Computed values

Formula  Symmetry  Case  Functional  Remark  Result
cubic WIr$_{3}$  Pm$\bar{3}$m  neutral vacancy on the Ir sublattice, 32-atom host supercell  v2-sregTM  -  density of states within about 0.4 eV of the Fermi level 0.694 states/eV per atom
Sr2Pt3InGe4  P-4m2  neutral Sr vacancy, 30-atom cell  r²SCAN  -  density of states within about 0.4 eV of the Fermi level 0.420 states/eV per atom
BaCu2HfSe4  I222  (001) surface, 12.7 Å film  HSE06  -  mean distance to the nearest neighbour 2.480 Å; distance between the film's outermost nuclei 11.61 Å; shortest distance between two atoms 2.303 Å
B20 PdAl  -  vanadium incorporated on the Pd sublattice, dopant: V, 6.25%  PBEsol  -  density of states within about 0.4 eV of the Fermi level 0.308 states/eV per atom; spin polarisation near the Fermi level 14.76 %; net spin moment of the cell 2.669 μB; largest spin moment on one atom 2.006 μB
rhombohedral ordered Mg$_{0.2}$Cd$_{0.2}$Hg$_{0.6}$S  R3m  -  PET-OMAD-S (machine-learned potential)  without LO-TO splitting  highest zone-center phonon frequency 353 cm-1
monoclinic ordered Ge$_{0.125}$Si$_{0.875}$  C2/m  Sb incorporated on the Ge sublattice, on 1 of 6 sublattice sites  r2SCAN+rVV10+SOC  doubtful: the cells may differ in a second way, such as a distortion that only some of them made, so their differences needn't come from the stated change  calculated widest gap near the Fermi level 0.459 eV
chalcopyrite copper gallium disulfide  -  Sn incorporated on the Ga sublattice, on 1 of 8 sublattice sites  PBEsol  doubtful  net spin moment of the cell 0.094 μB; largest spin moment on one atom 0.013 μB
(101) tetragonal Ca$_{5}$Ag surface  P4/mmm  film thickness 11.0 Å  GAM  -  work function 2.74 eV